Calculations on the gas-phase ion-pair formation e⁻ + In(OMe)2 → In(OMe)⁺ + OCH3⁻ + e⁻ with PBE0-D3(BJ)//ωB97X-D3(BJ) (remark: not checked against measurements) yield a 0 K thermochemical threshold energy of 7.83 eV.
Calculations on niobium disilicide (P6222, #180) (Si-rich by 0.2 at.%) with PBEsol + transition-state theory with r2SCAN vibrations (remark: the same calculation in r2SCAN missed its lab check on diffusion in compounds; a lower path may exist) yield an activation energy for net-transport (non-tracer) diffusion of Si in the basal plane at 300 °C of 2.79 eV, a log10 of the mass-transport (not tracer) diffusion coefficient of Si in cm²/s at 100 °C in the basal plane of -39.6, a log10 of the mass-transport (not tracer) diffusion coefficient of Si in cm²/s at 300 °C in the basal plane of -26.4 and a log10 of the mass-transport (not tracer) diffusion coefficient of Si in cm²/s at 400 °C in the basal plane of -22.8.
With optB88-vdW on rev-vdW-DF2 geometries, we obtain for an ordered monolayer of the silanetriol C11H26O3Si (O-H* + R-Si(OH)3 → O-Si(OH)2R* + H2O, R = undecyl) on β-Si3N4(0001) with 6.0 OH and 6.0 NH per nm² (2 molecules per nm², 1 per cell) (remark: this kind of calculation missed its lab check; such changes were mostly too negative; the silanes aren't cross-linked) a work function change upon coating (vacuum level shift, no band bending) of -0.26 eV.
Calculations on the reaction Ru(C6H6)(chd)* → Ru(cyclo[CH2CHCHCHCHCH])(C6H6)* + H* on Ru(0001) precovered with 7.5 O per nm² (1.59 nm² cell, chd: 1,3-cyclohexadiene) with harmonic transition-state theory on RPBE//rev-vdW-DF2 (remark: any barrier to entering the layer is left out; may be too fast, as any rise to the separated fragments isn't counted) yield a log10 of the unblocked reaction probability per gas-surface encounter at 300 °C (no blocking by the layer) of -18.3.
With r2SCAN molecular dynamics, we obtain for a recoiling Al atom in Al2O3 (corundum structure, bonded to 6 O, 190-atom cell at 0 K, kicked about 3° off [11-20], 29° from pointing at a bonded neighbour, on a line that passes 0.2 Å from the Al atom 4.8 Å ahead) (remark: this method missed its lab check in oxides) an Ed (any lasting lattice damage) of 41.0 eV and a displacement threshold Td for generating any Frenkel pair of 41.0 eV.
Calculations on the surface dissociation step AlFI2* + * → AlFI* + I* on Al/Co-terminated CoAl(110) with r2SCAN+rVV10//rev-vdW-DF2 (remark: the same calculation in rev-vdW-DF2 missed its lab check; an adsorbate has partly split; the slab's lower magnetic state isn't used) yield an energy barrier for the surface reaction from the adsorbed initial state of 0.24 eV.
Calculations on a Ga atom (neighbours O at 1.81, 1.83 and 1.90 Å; H at 1.59 Å; nearest metal Ga at 3.07 Å; 1.59 Å from the defect) at interstitial H (charge -1; as H on metal; nearest metals Ga at 1.6 Å, In at 2.2 Å, Ga at 3.0 Å, Zn at 3.0 Å and Ga at 3.3 Å) in amorphous InGaZnO_x (In/Ga/Zn molar ratio 2/3/1) with r²SCAN (remark: not checked against measurements; a learned potential made the glass; usually not the lowest form at this charge; includes a lasting rearrangement of the glass; without the cell's charged background, about 0.2 eV higher per unit of positive charge; with the core hole its sign may differ) yield an initial-state ΔBE(Ga 1s) vs. the Ga mean in the defect-free film of -0.10 eV and a ΔEB(Ga 1s, initial state) with respect to the same site in the defect-free cell of 0.07 eV.
Calculations on an In atom (bonded to 5 O; 3.44 Å from the defect) at interstitial H (charge +1; as a hydroxyl; nearest metals Zn at 2.5 Å, In at 2.6 Å, Ga at 2.6 Å, Zn at 2.6 Å and Zn at 2.8 Å) in amorphous InGaZnO4 of low density (4.75 g/cm³) with LAK on r2SCAN geometries (remark: such values missed their lab check, which had only other elements; a learned potential made the glass; includes a lasting rearrangement of the glass) yield a ¹¹⁵In C_Q of 361 MHz.